Computed values

## ReCoB (rhenium cobalt boride), (100) film, ≈8 Å thick, Co → Au substitution at the outermost Co sites
PBEsol results
electronic density of states near the Fermi level (within about 0.2 eV): 0.651 states/eV per atom

## MoSi2, (001) film, about 8 Å thick, with As for the outermost Si
PBE results
electronic density of states near the Fermi level (within about 0.2 eV): 0.694 states/eV per atom

## fluorite-type CoSi2 (space group #225)
LDA results
electronic density of states near the Fermi level (within about 0.2 eV): 0.353 states/eV per atom
⟨vF⟩: 7.348 10⁵ m/s

## In2BiTe3 (space group P-3m1), (10-10) surface, 3.8 Å film
PBE results
remark: doubtful
electronic density of states near the Fermi level (within about 0.2 eV): 0.435 states/eV per atom

## hcp Ru (space group #194), (10-10) face, film 11.8 angstroms in thickness
PBEsol results
electronic density of states near the Fermi level (within about 0.2 eV): 1.198 states/eV per atom

## epsilon-InAu3, (100) face, film 9.4 angstroms in thickness
revPBE results
remark: doubtful: the k-mesh, or the interpolation on it, may be too coarse
electronic density of states near the Fermi level (within about 0.2 eV): 0.411 states/eV per atom

## monoclinic intermetallic AgIn (space group #12), (100) face, film 11.9 angstroms in thickness
PBEsol results
electronic density of states near the Fermi level (within about 0.2 eV): 0.338 states/eV per atom

## cubic AgCdSb (silver cadmium antimonide) (space group #216), (110) face, film 4.6 angstroms in thickness
PBEsol results
electronic density of states near the Fermi level (within about 0.2 eV): 0.203 states/eV per atom